With PBEsol, we obtain for the (100) Ga2IrLa5 surface (Pbam, orthorhombic) (19.8 Å film) a mean density of states in a window of roughly ±0.2 eV centred on EF of 1.100 states/eV per atom.
Calculations on the (11-20) AuNiPd2 surface (R-3m, rhombohedral) (4.1 Å film) with r²SCAN+rVV10 yield a mean density of states in a window of roughly ±0.2 eV centred on EF of 0.663 states/eV per atom, a spin polarisation near the Fermi level of -51.76 % and a largest on-site spin moment of 1.200 μB.
Calculations on the (100) FeRuSi surface (Cmcm, orthorhombic) (7.6 Å film) with PBEsol yield a mean density of states in a window of roughly ±0.2 eV centred on EF of 0.962 states/eV per atom, a spin polarisation near the Fermi level of -34.70 % and a largest on-site spin moment of 2.393 μB.
Calculations on a (10-10)-oriented film of Zn3RhCa2 (about 9 Å thick (on the ordered crystal's own axes), with Ba for the outermost Ca) with optB88-vdW yield a mean density of states in a window of roughly ±0.2 eV centred on EF of 0.600 states/eV per atom.
Calculations on the (001) RhTa surface (P2/m, monoclinic) (4.5 Å film) with r²SCAN yield a mean density of states in a window of roughly ±0.2 eV centred on EF of 1.161 states/eV per atom.
With PBEsol, we obtain for the (11-20) InPdPtLa surface (P-6m2, hexagonal) (9.2 Å film) a mean density of states in a window of roughly ±0.2 eV centred on EF of 0.550 states/eV per atom.
With HSE06, we obtain for the (100) Au3Ge2 surface (P-1, triclinic) (4.9 Å film) (remark: doubtful) a mean density of states in a window of roughly ±0.2 eV centred on EF of 0.394 states/eV per atom.
With r²SCAN, we obtain for the (100) surface of Y8IrZn2 (C2/m) (8.4 Å film) a mean density of states in a window of roughly ±0.2 eV centred on EF of 1.116 states/eV per atom.
With r²SCAN, we obtain for Ga4Mn2Y (I4/mmm, tetragonal) a mean density of states in a window of roughly ±0.2 eV centred on EF of 0.482 states/eV per atom, a spin polarisation near the Fermi level of -21.26 % and a largest on-site spin moment of 3.563 μB.
Calculations on the (010) SnAu2In2 surface (P21/m, monoclinic) (7.1 Å film) with r²SCAN+SOC yield a mean density of states in a window of roughly ±0.2 eV centred on EF of 0.516 states/eV per atom.
Calculations on the (100) surface of Nb2MoGa2 (P4/mbm) (6.7 Å film) with MVS yield a mean density of states in a window of roughly ±0.2 eV centred on EF of 0.769 states/eV per atom.
Calculations on CuNiLaSi2 (P4/nmm, tetragonal) with PBEsol yield a mean density of states in a window of roughly ±0.2 eV centred on EF of 0.390 states/eV per atom, a Voigt–Reuss–Hill shear modulus of 74.98 GPa, an E_VRH of 188.4 GPa, an elastic stiffness c11 of 234.8 GPa, an elastic stiffness c12 of 53.79 GPa and an elastic stiffness c13 of 95.24 GPa.